First-principles data

## SrV3O9 (space group C2221)
r2SCAN results
remark: the magnetic order is undecided
net spin moment: 0.08 Bohr magnetons per atom